Computed values

HSE06 predicts that Ta2Sn4Pt2PSe15 (Pm) (middle pair) (remark: doubtful: it includes the strain energy of another functional's geometry) has a pair interaction energy (negative = attractive) of -0.342 eV.
LDA predicts that an isolated sheet of triclinic NbS2F2 (No. 2) (thickness 1 layer) has an EA of 3.92 eV.
LDA gives trigonal SnPt2Se6 (No. 162) a CBM effective mass of 0.56 m0.
PBEsol predicts that the neutral point defect V_{Ru} in tetragonal SrLaRu2Ge2 (No. 99) (24-atom supercell) has an electronic DOS in a window of about ±0.4 eV centered on the Fermi energy of 0.690 states/eV per atom.
LDA gives the (1 1 0) face of cubic CaMgAgGa (No. 216) (7.3 Å thick film) (remark: doubtful: it includes the strain energy of another functional's geometry) an E_surf of 0.90 J/m2.
WC gives Bi substituting for Te in Pb6S5Te (P2/m) (1 in 4) (remark: doubtful: it includes the strain energy of another functional's geometry) a ΔE_sub of 1.55 eV.
rSCAN gives Al2In4N4SbP (Cm) (remark: doubtful: it includes the strain energy of another functional's geometry) a formation energy per atom of -0.31 eV atom⁻¹.
HSE06 gives Mg2Sn2GeO8 (C2) an average distance from Ge to its 6 nearest neighbors of 1.917 Å and an average distance from Sn to its 6 nearest neighbors of 2.064 Å.
PBEsol predicts that FePd3Ni4 (I4/mmm) has a V/N of 12.2 Å³ per atom.
r2SCAN gives the (0 0 1) face of orthorhombic Sn2Se3 (No. 62) (14.3 Å thick film) an E_surf of 0.08 J/m2.
HSE06 gives the (1 1 0) face of tetragonal Zr5Fe4Rh (No. 123) (6.7 Å thick film) a calculated energy gap of 0.00 eV.
PBEsol predicts that a (110)-oriented slab of RhCu4Al5 (≈9-Å-thick layer, film plane {310} in the underlying cubic frame, outermost Cu exchanged for Ag) has an electronic DOS in a window of about ±0.2 eV centered on the Fermi energy of 0.344 states/eV per atom.
r2SCAN+D3(BJ)-ATM predicts that the point defect Se_{O} in ferroelectric LiTaO3 (No. 161) (substituted fraction x = 1/24) has a ΔE_sub of 5.86 eV.
vdW-DF-cx gives rhombohedral Pt3TeS4Se (No. 146) (remark: doubtful: it includes the strain energy of another functional's geometry) a formation energy per atom of -0.38 eV atom⁻¹.
PBEsol predicts that the neutral point defect V_{Al} (site 6 of 7) in triclinic ordered Ga0.125Al0.875P0.5As0.5 (No. 1) (32-atom supercell) has a calculated widest DOS gap near the Fermi level E_F of 0.835 eV and a calculated HOMO-LUMO gap of 0.000 eV.
PET-OMat-S (machine-learned potential) predicts that orthorhombic V6CrOs5 (No. 71) has a formation energy per atom of -0.28 eV atom⁻¹.
LDA predicts that monoclinic Na2ZnPH (No. 11) (remark: doubtful: it includes the strain energy of another functional's geometry) has a formation energy per atom of -0.37 eV atom⁻¹.
r2SCAN predicts that MnFeAu4Ag12 (P-1) has an electronic DOS in a window of about ±0.4 eV centered on the Fermi energy of 0.331 states/eV per atom, an electron spin polarization in an energy window around E_F of -23.02 % and a maximum local spin moment of 4.376 μ_B.
r2SCAN+D3(BJ) gives a sheet of Hf2TaS5Te (Cm) (1 layer) an electronic DOS in a window of about ±0.2 eV centered on the Fermi energy of 0.338 states/eV per atom.
PBEsol gives the point defect Si_{Ga} (next to 3 As and 1 P) in orthorhombic Ga3Al3PAs5 (No. 25) (substituted fraction x = 1/6) (remark: doubtful) a ΔE_sub of 1.33 eV.
MVS gives a neutral Si vacancy (site 5 of 5) in Ni31Si12 (P321) (43-atom cell) an electronic DOS in a window of about ±0.4 eV centered on the Fermi energy of 0.728 states/eV per atom.
r2SCAN gives the (001) surface of KInGe2O6 (C2/c) (8.2 Å film) a mean NN distance of 1.865 Å, a slab thickness between the outermost nuclei of 8.294 Å and a minimum interatomic distance of 1.680 Å.
HSE06 predicts that orthorhombic TiVO4 (No. 19) has a maximum local spin moment of 0.826 μ_B.
rMS-RPBEl predicts that tetragonal Rh3PtAl4 (No. 123) has a calculated energy gap of 0.00 eV.
HSEsol gives the (001) surface of Hf2Sb (I4/mmm) (9.4 Å film) an electronic DOS in a window of about ±0.2 eV centered on the Fermi energy of 1.140 states/eV per atom.
r2SCAN predicts that an isolated sheet of monoclinic TaPtS2Se2 (No. 8) (thickness of 2 layers) (remark: doubtful) has a work function φ of 4.81 eV.
PBEsol predicts that the neutral point defect In_{Al} in orthorhombic ZrZnInAl (No. 47) (32 atoms per supercell, pure elements as reference) has an energy of formation of 0.34 eV.
r2SCAN gives the point defect Mo_{Hf} (3-fold site) in hexagonal Hf3C2Si (No. 194) (substituted fraction x = 1/18) a lattice parameter a of 3.280 Å, a lattice constant c of 18.45 Å, an average distance from the impurity site to the 3 nearest atoms of 2.176 Å and a relative change in volume per atom of -1.259 %.
r2SCAN+SOC predicts that tetragonal SrCuGaN (No. 129) (remark: doubtful) has an electronic DOS in a window of about ±0.2 eV centered on the Fermi energy of 0.260 states/eV per atom.
PET-MAD-S 1.6 (machine-learned potential) gives tetragonal LiCuAlGaSe4 (No. 82) a S-wave velocity of the polycrystalline material of 2.322 km s⁻¹ and a θ_D^el of 274.3 K.
BLYP gives the (1 1 0) face of monoclinic La8Ag2Al (No. 12) (9.8 Å thick film) (remark: doubtful: it includes the strain energy of another functional's geometry) an E_surf of 0.75 J/m2.
PBEsol gives the (11-20) face of rhombohedral Co2MoSi3 (No. 160) (5.7 Å thick film) an E_surf of 2.42 J/m2.